First-principles data

At the DFT (PBEsol) level, YNiC2 in Amm2 (r2SCAN structure, axes a < b < c) (remark: the lattice has imaginary phonons at 295 K in one or more functionals) shows a G/A (ballistic) across (001) of 0.215 ×10¹⁵ S/m², a G/A (ballistic) across (100) of 0.573 ×10¹⁵ S/m², a G/A (ballistic) across (010) of 0.278 ×10¹⁵ S/m², a G/A (ballistic) across (110) of 0.457 ×10¹⁵ S/m², a G/A (ballistic) across (101) of 0.498 ×10¹⁵ S/m² and a G/A (ballistic) across (011) of 0.256 ×10¹⁵ S/m².
According to RPBE//rev-vdW-DF2, the reaction Ni(CH3N(CH3)CH2CHN(CH3)CH3)* → Ni* + CH3N(CH3)CH2CHN(CH3)CH3* on Ni-terminated δ-Ni2Si(100) (axes b < a < c) (remark: this method puts whole depositions too far uphill) has a surface reaction energy ΔE, each adsorbate in its own cell of 0.08 eV.
At the r2SCAN meta-GGA level, a substitutional molybdenum impurity at the zirconium site in monoclinic ZrO2 in P2_1/c, #14 (in the q = +2 charge state) (remark: such values missed their lab check, which had only other elements) shows a Zr 3d XPS binding energy shift from the pristine host (initial-state approximation, one atom 3.4 Å away from the defect center) of 0.44 eV, an average initial-state Zr 3d core-level shift (CLS, binding-energy scale) from pristine bulk for 2 atoms in the shell 3.5 Å from the defect center, lower in value of the shell's 2 environments of 0.32 eV, an average initial-state Zr 3d core-level shift (CLS, binding-energy scale) from pristine bulk for 2 atoms in the shell 3.5 Å from the defect center, higher in value of the shell's 2 environments of 0.41 eV, an initial-state Zr 3d BE shift vs. pristine bulk (one atom at 3.6 Å from the defect center, lower-valued of 2 distinct environments there) of 0.26 eV, an initial-state Zr 3d core-level binding energy shift relative to the pristine crystal for an atom 3.6 Å from the defect center (higher value of 2 inequivalent site types at that distance) of 0.34 eV and a Zr 3d XPS binding energy shift from the pristine host (initial-state approximation, one atom 4.0 Å away from the defect center) of 0.53 eV.
At the r2SCAN-D4/SMD//B3LYP-D4 with no outer waters level, the reaction [Ti(H2O)6]³⁺ + F⁻ ⇌ [TiF(H2O)5]²⁺ + H2O in aqueous solution (remark: the same calculation in ωB97M-V/SMD missed its lab check; the method's mean absolute error on like measurements is 8.8 log units) shows a log10 of the complex formation constant at 25 °C of 29.8.
At the r2SCAN-D4//ωB97X-D3(BJ) level, the gas-phase electron-impact dissociative ionization Mo(PF3) + e⁻ → PF3⁺ + Mo + 2e⁻ (remark: not checked against measurements; a ground state's spin is unsure) shows a thermodynamic threshold energy at 0 K of 11.20 eV.
At the DFT (PBEsol) level, the Σ19 (32-50) twin boundary in WC-type TaN (remark: not checked against measurements; a lower structure may exist) shows a γGB of 2.167 J/m2.
At the scalar-relativistic r2SCAN level, an isolated neutral S–Lu atom pair (lowest-energy electronic solution found) shows an energy of the highest occupied orbital at an internuclear distance of 0.6 Å of -5.46 eV, an energy of the highest occupied orbital at an internuclear distance of 0.7 Å of -4.22 eV, an energy of the highest occupied orbital at an internuclear distance of 0.8 Å of -3.13 eV, an energy of the highest occupied orbital at an internuclear distance of 0.9 Å of -4.01 eV, an energy of the highest occupied orbital at an internuclear distance of 1 Å of -3.69 eV and an energy of the highest occupied orbital at an internuclear distance of 1.1 Å of -3.05 eV.
According to r2SCAN meta-GGA, wz-ZnO:Na,B with 4.17% Na and 4.17% B as percentages of all cation sites (cell and ions relaxed to zero stress, single Zn44Na2B2O48 SQS cell) (remark: the same calculation in r2SCAN+rVV10 missed its lab check) has an εxx^∞ (x ⊥ c) of 4.19 and an ε∞ parallel to c of 4.24.
According to r2SCAN meta-GGA, beta-Ga2O3 in C2/m (threefold (two octahedral Ga neighbors) O site) has a shortest O–Ga interatomic distance of 1.84 Å, a radial force constant of the shortest O–Ga pair of 13.4 eV/Å², a 2nd to 3rd shortest O–Ga interatomic distance of 1.95 Å and an O–Ga stretching force constant for the 2nd to 3rd nearest Ga atoms of 6.1 eV/Å².
According to HSE06 (relaxed in HSE06) + transition-state theory with r2SCAN prefactors, oxygen vacancy in amorphous In–Ga–O (In:Ga = 3:1) (sample #7, 180 atoms) (remark: a learned potential made the glass; not checked against measurements) has a log₁₀(D / cm² s⁻¹) in charge state +2 at 100 °C of -24.1, a log₁₀(D / cm² s⁻¹) in charge state +2 at 200 °C of -19.7, a log₁₀(D / cm² s⁻¹) in charge state +2 at 300 °C of -16.9 and a log₁₀(D / cm² s⁻¹) in charge state +2 at 400 °C of -14.8.
At the HSE06 hybrid DFT level, Y on Si's site in 4H-SiC in P63mc (4H polytype, charge 0, spin 1/2, on the quasi-cubic site of Si, about Cs symmetry) shows a total spin population on the C atoms of 0.89 electrons, a total spin population on the Si atoms of 0.03 electrons and a total spin population on the Y atoms of 0.09 electrons.
At the TASK on r2SCAN geometries level, ZnO (P63mc) with In on 2.08% of the Zn sites (8.8×10²⁰ cm⁻³) (periodic array of neutral dopants, at the undoped r2SCAN lattice, no spin-orbit coupling) (remark: not checked against measurements) shows a doped-to-undoped band velocity ratio at the Fermi surface, corrected for supercell band folding of 0.98, an unfolded-band spectral weight at kF of 91 %, a site-projected band weight on In (Fermi surface) of 7.6 % and a percentage contribution of the replaced atom to the undoped band at the Fermi level of 1.0 %.